Simulation summary

Crystal; Symmetry; Theory; Electronic permittivity by r2SCAN; observed
tetragonal Li1 Lu1 O2; I41/amd; r²SCAN; 3.65; -
matlockite-type BaIF; -; r²SCAN; 3.47; -
tetragonal O4 Rb2 Ti1 Zn1; I-4; r²SCAN; 3.18; -
tetragonal In1 Li1 S2; P-4m2; r²SCAN; 4.72; -
hexagonal Al2 As2 Ca1; P63/mmc; r²SCAN; 9.69; -
cubic BaZrO3; Pm-3m; r²SCAN; 4.49; electronic permittivity 4
AlSbO4; Cmmm; r²SCAN; 3.64; -
orthorhombic ordered Cd0.5Zn0.5As2; F222; r²SCAN; 13.40; -
monoclinic I2 K1 Na1 O6; Pc; r²SCAN; 3.21; -
Rb2Ca(TeO3)2; R-3m; r²SCAN; 3.02; -
hexagonal O1 S1 Sr1 Zn1; P63mc; r²SCAN; 4.39; -
rhombohedral O3 Yb1 Zr1; R3c; r²SCAN; 8.71; -
tetragonal As1 Ba4 Bi1 O1; I4mm; r²SCAN; 8.18; -
tetragonal B1 K1 N2 Na2; I4/mmm; r²SCAN; 3.01; -
triclinic C4 N3 Na1; P-1; r²SCAN; 2.40; -
K2SiH2F4; Imm2; r²SCAN; 2.08; -
tetragonal F2 O1 Pb2; P42/nmc; r²SCAN; 4.06; -
ordoñezite (ZnSb2O6); -; r²SCAN; 4.19; -
orthorhombic Be1 F4 Sr1; Pna21; r²SCAN; 2.11; -
tetragonal Ag1 F1 Ra1 Te1; P4/nmm; r²SCAN; 5.69; -
Na2PtH6; Fm-3m; r²SCAN; 3.13; -
monoclinic Cl2 I1 In3; C2/m; r²SCAN; 7.20; -
hexagonal Au1 Cs3 O1; P63/mmc; r²SCAN; 4.47; -
orthorhombic As1 Na1 Zn1; Pnma; r²SCAN; 10.65; -
RbMo2SbO8; P2/c; r²SCAN; 3.74; -
tetragonal H4 K2 Mg1; I4/mmm; r²SCAN; 2.96; -
orthorhombic As1 Ba1 I1 O2; Ama2; r²SCAN; 4.26; -
Hg2ZnTe2I2; P1; r²SCAN; 6.90; -
monoclinic H1 I1 O1 Zn1; Cc; r²SCAN; 3.35; -
Na4TiS4; I-42m; r²SCAN; 3.15; -
rhombohedral Ca3H4(CN2); R-3m; r²SCAN; 3.45; -
orthorhombic O3 Sr1 Zn2; Cmc21; r²SCAN; 3.78; -